Simulation summary

HISS predicts that an interstitial H atom near the interface of a SiO2 layer on Si(111) (0.1 Å into the amorphous SiO2 from interface 2, bonded to 2 Si at charge +1, bonded to 1 Si at charge -1) (remark: one site in one model; shallow levels aren't counted) has an energetically favored charge state with E_F at the VBM of silicon of 1 e and a q(E_F = E_C), Si of -1 e.